When Ni17Lu2 (R-3m) is calculated with DFT (r2SCAN), the site magnetic moment (max.) is 0.63 μB, the magnetic polarization J is 0.45 T, the absolute value of the spin polarization at EF is 71 % and the energy by which FM order is favored over the best competing order is 49 meV per magnetic atom. In the lab, Ni17Lu2 (P63/mmc) shows a saturation moment per atom of 0.263 μB (possible nickel contamination, not corrected).